First-principles data

BaSr₂V₂O₈ (space group R3m) / HSE06 / density: 4.662 g/cm³ / mean distance to the nearest neighbour: 1.887 Å / lattice constant a: 5.711 Å / lattice constant c: 20.52 Å / mean distance from Ba to its 6 nearest neighbours: 2.748 Å / mean distance from Sr to its 6 nearest neighbours: 2.691 Å
HfNb₂Sn(100) slab (space group P2₁/m), 8.5 Å film / HSE06 / work function: 3.82 eV
SnPt2S2Se4 (space group C2/m) / rVV10 / volume: 22.5 Å³/atom
Sc₂Te₃(010) slab (space group P2₁/m), 4.1 Å film / r2SCAN / electron affinity: 4.32 eV
Ti₂MoNi (space group P4/mmm) / optB88-vdW (remark: doubtful: it includes the strain energy of another functional's geometry) / energy of formation: -0.31 eV/atom
HgZn2S3 (space group P3m1), (11-20) surface, 9.7 Å film / HSE06 / theoretical band gap: 2.46 eV
TaVCo10Cu4 (space group Cmmm) / PET-OMat-S (machine-learned potential) / bulk modulus: 174 GPa
Ba₂IrPt₃Ge₄ (space group P-4m2), strontium incorporated on the barium sublattice, 1 in 8 / PET-OMAD-S (machine-learned potential) / substitution energy: -0.27 eV
CaYZn₄(100) slab (space group Immm), 6.6 Å film / HSE06 / work function: 3.26 eV
delafossite LaCuO₂, chromium incorporated on the copper sublattice, 1 in 8 / PBEsol (remark: doubtful: differences from other cells or methods may come from unequal k-meshes, smearings or other settings) / largest spin moment on one atom: 3.239 μB
Li₃LuBr₆ (space group C2), neutral bromine vacancy (site 2 of 3), 30-atom cell, from the pure elements / r2SCAN+D4 / defect formation energy: 4.56 eV
TiV₅(110) slab (space group C2/m), 14.5 Å film / r2SCAN / mean distance to the nearest neighbour: 2.444 Å / distance between the film's outermost nuclei: 12.95 Å / shortest distance between two atoms: 2.322 Å